[RPBE//r2SCAN+rVV10] bare monoclinic HfO2(001), etch step *Hf + *OH + HF(g) → *Hf-F + H2O(g) (HF turning OH into H2O; once the site has reacted with 1 HF), 1.06 nm² cell (remark: not checked against measurements; a better way to the gas may need less; a lower path may exist; the surface is metastable, as it has a lower form): overall energy barrier, desorption included (largest energy rise from any state to any later state) = 1.05 eV
[r2SCAN+rVV10//rev-vdW-DF2] elementary step BH3* + Cl* → BH2* + HCl* on Ni(111) (remark: the same calculation in rev-vdW-DF2 missed its lab check; probably too high; only an estimate, as no saddle converged): activation barrier from reactants adsorbed at infinite separation = 2.23 eV
[HSE06 ΔSCF on r2SCAN geometries] reduced-density amorphous InGaZnO4 (ρ = 5.53 g cm⁻³), O atom (of a hydroxyl; neighbours Ga at 1.95 Å (which has 4 O), Ga at 2.17 Å (5 O), Zn at 2.20 Å (5 O); H at 0.976 Å; 0.98 Å from the defect) at interstitial H (charge +1; as a hydroxyl; nearest metals Ga at 2.4 Å, Ga at 2.6 Å, Zn at 2.6 Å, Zn at 2.9 Å and Ga at 3.0 Å) (remark: a learned potential made the glass; without the cell's charged background, about 0.2 eV higher per unit of positive charge): E_B(O 1s) − ⟨E_B(O 1s, defect-free film)⟩ = 2.14 eV
[ωB97M-V//ωB97X-D3(BJ)] gaseous Si(NMe2)3(OiPr), name: tris(dimethylamino)(isopropoxy)silane: ΔE_relax (cation, neutral geometry → cation geometry) = -0.61 eV
[CCSD(T)//ωB97X-D3(BJ)] bond scission in a free TeCl(SH) molecule to form TeCl and SH (remark: not checked against measurements): bond cleavage energy at 0 K = 2.18 eV
[HSE06 hybrid DFT] β-trisilicon tetranitride, V_N–Mg_Si center, charge -2, spin 1/2, on the N site with 3 Si at a mean 1.73 Å, about Cs symmetry, nucleus: N with 3 Si at 1.72 to 1.77 Å, 3.59 Å from the atom with the most spin, mean of 2 alike: ¹⁴N isotropic hyperfine coupling constant = 10.1 MHz, axial part b of the ¹⁴N hyperfine interaction (A∥ = a_iso + 2b) = 0.86 MHz, quadrupolar coupling constant C_Q for nitrogen-14 = -2.30 MHz, quadrupolar asymmetry parameter η_Q = 0.08, Voronoi spin population of the atom = 0.017 electrons, l = 0 projected spin population in the atom's PAW sphere = 0.003 electrons
[HSE06-D3(BJ)//r2SCAN+rVV10] (100) HfF4, reaction Hf* + 4 F* + 2 HBr(g) → Hf vacancy + HfF2Br2(g) + 2 HF(g) at a top Hf atom (originally bonded to 6 F), 1.52 nm² surface cell (remark: r2SCAN+rVV10 missed its lab check on which materials etch): overall reaction energy per atom removed = 3.44 eV
[rev-vdW-DF2] dissociation of adsorbed Co(CH2CHCH2) into adsorbed Co and adsorbed CH2CHCH2 on the mixed Al/Co-terminated CoAl(110) surface (remark: this method missed its lab check; the program warned about an electronic state; the saddle has no imaginary mode on a rigid slab): reaction barrier measured from the adsorbed reactant = 0.65 eV